DFT results

When tetragonal Sc3Mn2Ag (space group P4/mmm) is calculated with PET-OMat-S (machine-learned potential), the lowest zone-center optical phonon frequency (negative if imaginary) is 79.32 cm-1.

When monoclinic CsAgCdS2 (space group P2/c) is calculated with PET-OMAD-S (machine-learned potential), the bulk modulus B is 20 GPa.